formula & functional & remark & result \\
\hline
glassy Sb$_{0.41}$Te$_{0.59}$ & r2SCAN with HSE06's shift & a learned potential made the glass; this method failed a lab check: Tauc gap, between like materials & computed E$_g$ (Tauc) 0.662 eV \\
glassy SiMgO$_x$N$_y$ (Si:Mg = 77:23, O:N = 32:68) & r2SCAN+rVV10 & a learned potential made the glass & density (d) 2.921 g/cc; Young's modulus (Y) 183 GPa; average coordination number of the cations 4.15; average bond length 1.819 angstrom; formation energy per atom -1.66 eV per atom \\
amorphous Ge10Sb9Te76S5 & r2SCAN+rVV10 & a learned potential made the glass & density (d) 5.531 g/cc; Young's modulus (Y) 19.6 GPa; average coordination number Z 2.50; average bond length 2.769 angstrom; formation energy per atom 0.0517 eV per atom \\
glassy Mg$_{0.47}$Al$_{0.34}$Hf$_{0.19}$O$_{1.36}$ & r2SCAN with HSE06's shift & a learned potential made the glass & computed E$_g$ (Tauc) 5.46 eV; n (λ = 633 nm) 1.769 \\
glassy Si$_{0.68}$Ca$_{0.32}$O$_{1.68}$ & r2SCAN+rVV10 & a learned potential made the glass & density (d) 2.616 g/cc; Young's modulus (Y) 66.9 GPa; average coordination number of the cations 4.61; average bond length 1.934 angstrom; formation energy per atom -3.12 eV per atom \\
amorphous Si14Ge5Se81 & r2SCAN with HSE06's shift & a learned potential made the glass & n (λ = 1550 nm) 2.350 \\
glassy Al$_{0.64}$Y$_{0.36}$O$_{1.5}$ & r2SCAN with HSE06's shift & a learned potential made the glass & computed E$_g$ (Tauc) 5.73 eV; n (λ = 633 nm) 1.793 \\
amorphous As27In15S58 & r2SCAN with HSE06's shift & a learned potential made the glass & n (λ = 1550 nm) 2.535 \\
glassy Si$_{0.7}$Sr$_{0.15}$Ti$_{0.15}$O$_{1.85}$ & r2SCAN+rVV10 & a learned potential made the glass & density (d) 2.894 g/cc; Young's modulus (Y) 75.7 GPa; average coordination number of the cations 4.62; average bond length 1.899 angstrom; formation energy per atom -3.09 eV per atom \\
melt-quenched amorphous Fe$_{0.58}$Co$_{0.07}$B$_{0.35}$ & r²SCAN & a learned potential made the glass & density (d) 7.145 g/cc; average coordination number Z 11.9; average bond length 2.373 angstrom; formation energy per atom -0.0429 eV per atom \\
glassy Si$_{0.16}$As$_{0.3}$Se$_{0.27}$S$_{0.27}$ & r2SCAN with HSE06's shift & a learned potential made the glass; this method failed a lab check: Tauc gap, between like materials & computed E$_g$ (Tauc) 1.89 eV \\
glassy AlSiBO$_x$N$_y$ (Al:Si:B = 60:26:14, O:N = 67:33) & r2SCAN+rVV10 & a learned potential made the glass & density (d) 2.925 g/cc; Young's modulus (Y) 159 GPa; average coordination number of the cations 4.14; average bond length 1.760 angstrom; formation energy per atom -2.37 eV per atom \\
amorphous Ge36Si27Se37 & r2SCAN+rVV10 & a learned potential made the glass & density (d) 4.148 g/cc; Young's modulus (Y) 48.3 GPa; average coordination number Z 3.26; average bond length 2.404 angstrom; formation energy per atom -0.0702 eV per atom \\
glassy Sn$_{0.64}$Zn$_{0.31}$In$_{0.05}$O$_{1.67}$ & r²SCAN & a learned potential made the glass & ε(0) 14.3 \\
glassy Hf$_{0.57}$Si$_{0.34}$Al$_{0.09}$O$_{1.955}$ & r2SCAN with HSE06's shift & a learned potential made the glass & computed E$_g$ (Tauc) 5.75 eV; n (λ = 633 nm) 1.846 \\
glassy Sn$_{0.72}$Mg$_{0.28}$O$_{1.72}$ & r²SCAN & a learned potential made the glass & ε(0) 12.9 \\
glassy Ge$_{0.22}$Se$_{0.13}$S$_{0.65}$ & r2SCAN+rVV10 & a learned potential made the glass & density (d) 2.730 g/cc; Young's modulus (Y) 11.4 GPa; average coordination number Z 2.44; average bond length 2.218 angstrom; formation energy per atom -0.152 eV per atom \\
glassy Ge$_{0.45}$Se$_{0.55}$ & r2SCAN+rVV10 & a learned potential made the glass & density (d) 4.620 g/cc; Young's modulus (Y) 24.7 GPa; average coordination number Z 2.89; average bond length 2.466 angstrom; formation energy per atom -0.150 eV per atom \\
glassy Al$_{0.4}$Mg$_{0.33}$Hf$_{0.27}$O$_{1.47}$ & r2SCAN+rVV10 & a learned potential made the glass & density (d) 5.310 g/cc; Young's modulus (Y) 144 GPa; average coordination number of the cations 5.12; average bond length 1.973 angstrom; formation energy per atom -3.30 eV per atom \\
glassy C-H-Si (17 at.% H and 11 at.% Si, balance C, density 2.152 g/cm³) & r2SCAN+rVV10 & a learned potential made the glass & Young's modulus (Y) 178 GPa; average coordination number Z 3.33; average bond length 1.593 angstrom; formation energy per atom 0.384 eV per atom; pressure 1.6 GPa \\
amorphous Si63Na23P8Ba6 oxide & r²SCAN & a learned potential made the glass & ε(0) 5.52 \\
glassy In$_{0.76}$W$_{0.14}$Zn$_{0.1}$O$_{1.66}$ & r2SCAN with HSE06's shift & a learned potential made the glass & computed E$_g$ (Tauc) 2.95 eV; n (λ = 633 nm) 2.109 \\
glassy Al$_{0.35}$Ti$_{0.07}$Te$_{0.58}$O$_{1.825}$ & r2SCAN with HSE06's shift & a learned potential made the glass & computed E$_g$ (Tauc) 3.71 eV; n (λ = 633 nm) 2.014 \\
glassy Ge$_{0.4}$Si$_{0.06}$Sb$_{0.14}$Te$_{0.308}$Se$_{0.092}$ & r2SCAN+D3 & a learned potential made the glass & formation energy per atom 0.0517 eV per atom \\